First-principles data

Q: What does rev-vdW-DF2//r²SCAN+rVV10 give for the reaction HF(g) → F(surface) + 1/2 H2(g) on F-covered Al(110) at a coverage of 1.1 F atoms/nm², starting from the clean surface (cell area 0.90 nm²) (remark: r2SCAN+rVV10 missed its lab check)?
A: The average reaction energy from zero to this coverage is -1.63 eV.